Computed values

La2Zn2AsSbO2 [P4mm], +2.4% (001) biaxial strain, out-of-plane dimension fixed; GAM; lowest optical-branch frequency at the BZ center (negative for an imaginary mode) 27.53 cm-1
TiPdAu [I4mm]; PET-OMAD-S (machine-learned potential) (remark: without LO-TO splitting); highest phonon wavenumber at q = 0 (without LO–TO splitting) 216 cm-1
BaB2GeO6 [R-3]; DD-RSH-CAM; calculated band gap Eg 8.52 eV
ZnCd3Te4 [P3m1]; DFT (PBEsol); bulk modulus B0 43 GPa
Ga2AlP2Sb [Cm]; HSE06 hybrid DFT; calculated lowest direct band-gap energy E_dir 1.506 eV
LiPdAu6 [I4/mmm]; HSE06 hybrid DFT; formation energy per atom -0.21 eV atom⁻¹
ZrSe2Br2 [C2/m]; evGW@r²SCAN; calculated band gap Eg 2.88 eV
YCo2SiSb [I4mm]; r²SCAN+SOC; net spin moment 0.30 μB per atom
In3GaPSb3 [R3m], at 1 GPa; OFR2; mean density of states in a window of roughly ±0.2 eV centred on EF 0.036 states/eV per atom
FeCd2Ag [P4/mmm], +1% (001) biaxial strain; PBEsol+SOC; calculated band gap Eg 0.00 eV
Ge4SF6 [R3], 4.5 GPa; r²SCAN+D3(BJ); lowest optical-branch frequency at the BZ center (negative for an imaginary mode) 75.81 cm-1
Hg2Tl4ClF3 [C222]; r2SCAN meta-GGA (remark: doubtful: the cell and its end members may not have kept one structure); ΔE_mix vs. I4/mmm HgTl2F2 and I4/mmm HgTl2Cl2 36.70 meV per atom
PdIr2Si2 [P-3m1]; OFR2; volume per atom 14.4 Å3/atom
CaMgSe2 [P4/mmm]; TASK; calculated lowest direct band-gap energy E_dir 3.786 eV
CaInP [P3m1]; DFT (PBEsol) (remark: doubtful); ε∞ (isotropic average) 12.29; polarization-averaged long-wavelength refractive index 3.506
NaBe4As3 [R-3m]; DFT (PBEsol); lowest optical-branch frequency at the BZ center (negative for an imaginary mode) 59.95 cm-1; isotropic average of the lattice thermal conductivity tensor at 300 K 6.443 W/m·K; in-plane (⊥ c) lattice thermal conductivity at 300 K 8.576 W/m·K; κL along the c axis at 300 K 2.176 W/m·K; mean κ_lat of the monoisotopic crystal at T = 300 K 6.443 W/m·K
Al3PBi2 [P3m1]; r2SCAN meta-GGA (remark: metallic, and in good metals electrons carry most of the heat; the lattice part leaves out scattering by electrons, so may be too high); lowest optical-branch frequency at the BZ center (negative for an imaginary mode) 34.69 cm-1; isotropic average of the lattice thermal conductivity tensor at 300 K 13.54 W/m·K; in-plane (⊥ c) lattice thermal conductivity at 300 K 14.40 W/m·K; κL along the c axis at 300 K 11.83 W/m·K; mean κ_lat of the monoisotopic crystal at T = 300 K 13.54 W/m·K
Mg2VTaN4 [P2/m]; PBEsol+SOC; net spin moment 0.18 μB per atom
Na2ThAs2 [P-3m1], +2.4% (11-20) biaxial strain; r2SCAN meta-GGA; lowest optical-branch frequency at the BZ center (negative for an imaginary mode) 92.10 cm-1
thallium bismuth diselenide [R3m]; WC; calculated lowest direct band-gap energy E_dir 0.447 eV
Zr2N [Pnnm]; DFT (PBEsol); mean density of states in a window of roughly ±0.2 eV centred on EF 0.524 states/eV per atom; polarization-averaged intraband plasma energy 3.989 eV; direction-averaged ρλ 14.22 10⁻¹⁶ Ω m²; total energy with respect to the P42/mnm structure 0.00 meV per atom
LaPtGa3 [I4mm]; PET-OMAD-S (machine-learned potential); bulk modulus B0 91 GPa
ZrAgZn2 [Fm-3m]; WC; mean density of states in a window of roughly ±0.2 eV centred on EF 0.466 states/eV per atom; mean Fermi speed 4.952 10⁵ m/s
MgGa2Se2STe [P1]; DFT (PBEsol); total (electronic + ionic) dielectric constant 10.2
Zr3SeS5 [R3], -1% (0001) biaxial strain; DD-RSH-CAM; calculated lowest direct band-gap energy E_dir 2.236 eV
SrPdH4 [Immm], strained +4.5% in shear between [001] and [100]; vdW-DF2 (remark: without LO-TO splitting); highest phonon wavenumber at q = 0 (without LO–TO splitting) 1832 cm-1
GaPV2O8 [C2/m]; HSE06 hybrid DFT; net spin moment 0.17 μB per atom
MnIr2Ga [Fm-3m]; PBEsol+SOC; mean density of states in a window of roughly ±0.2 eV centred on EF 0.609 states/eV per atom; largest atomic spin magnetic moment 3.311 Bohr magnetons; magnitude of the largest atomic orbital magnetic moment 0.096 Bohr magnetons
Cr3MnSn2 [P4mm]; PBEsol+DMFT; maximum dynamically screened moment of a d shell in the paramagnetic state 1.282 Bohr magnetons; largest instantaneous d-shell magnetic moment 2.328 Bohr magnetons; quasiparticle mass enhancement 1.949
Hf2Pt2AlSb [I-42d]; DFT (PBEsol) (remark: doubtful); ε∞ (isotropic average) 16.62; isotropic average of the lattice thermal conductivity tensor at 300 K 14.33 W/m·K; in-plane (⊥ c) lattice thermal conductivity at 300 K 14.64 W/m·K; κL along the c axis at 300 K 13.71 W/m·K; mean κ_lat of the monoisotopic crystal at T = 300 K 14.45 W/m·K; polarization-averaged long-wavelength refractive index 4.077
LiLa2AuO2Se2 [P-4m2]; HSE06 hybrid DFT; calculated lowest direct band-gap energy E_dir 2.164 eV
CoFe7 [Fm-3m]; DFT-LDA (remark: doubtful); volume per atom 9.6 Å3/atom